DFT results

r²SCAN run on PtNi (Pmmn) finished: magnetic moment = 0.62 μB/atom [measured: PtNi (disordered, Fm-3m): saturation moment per atom = 0.25 μB (disordered, vibrating sample magnetometer)]
HSE06 run on Co₂Ni₃Pd₂ (Cm, #8) finished: magnetic moment = 1.04 μB/atom
PBEsol run on Mn5Fe2Ni7 (P4/mmm), +3.6% biaxial strain in the (001) plane finished: magnetic moment = 2.01 μB/atom
r²SCAN run on FeO₆Pb₂Ta (P4/mmm, #123), -3.6% biaxial strain in the (110) plane (remark: not the ground state) finished: magnetic moment = 0.48 μB/atom
r²SCAN run on InPt₂U (I4/mmm, #139), +2% biaxial strain in the (001) plane finished: magnetic moment = 0.00 μB/atom
LDA run on Mn₂Si₂Th (I4/mmm, #139), spins parallel finished: magnetic moment = 0.61 μB/atom
r2SCAN+SOC run on Hf₂Mn₃Nb (R-3m, #166) finished: magnetic moment = 0.70 μB/atom
HSE06 run on Mn5Ga2Ge (I-4m2), -1% biaxial strain in the (001) plane (remark: not the ground state) finished: magnetic moment = 0.00 μB/atom
optPBE-vdW run on Br₆CoRh (R-3, #148) finished: magnetic moment = 0.47 μB/atom
r²SCAN run on Bi₂Mn₃O₂Sr₂ (I4/mmm, #139), spins ferromagnetic finished: magnetic moment = 1.39 μB/atom
PBEsol run on Sc2Fe2CoAl (C2/m), +2% biaxial strain in the (100) plane, other dimensions held finished: magnetic moment = 0.57 μB/atom
r²SCAN run on Co₂Ni₄PdRu (P-4m2, #115) finished: magnetic moment = 1.13 μB/atom
HSE06 run on As₂LiO₆Os (R3, #146) finished: magnetic moment = 0.30 μB/atom
BLYP run on Ag₂MnO₆Se (R3, #146), spins parallel finished: magnetic moment = 0.29 μB/atom
rev-vdW-DF2 run on Mn₅Sc₄W (P4/mmm, #123) finished: magnetic moment = 0.50 μB/atom
v2-sregTM run on Sr2FeIr4Ge3 (P-4m2), on the lattice of Ca2FeIr4Ge3 finished: magnetic moment = 0.33 μB/atom